DFT results

baddeleyite-type HfO₂, nearest-neighbor Zr_Hf–W_Hf pair, charge +2, atom: W with 7 O at 1.87 to 2.19 Å, part of the defect
functional: r2SCAN ΔSCF
remark: such values missed their lab check, which had only other elements
core-level W 4f binding-energy shift (relative to W on Hf's site at charge +2): -0.02 eV
initial-state part of the W 4f shift (relative to W on Hf's site at charge +2): -0.02 eV
final-state (screening) part of the W 4f shift (relative to W on Hf's site at charge +2): 0.00 eV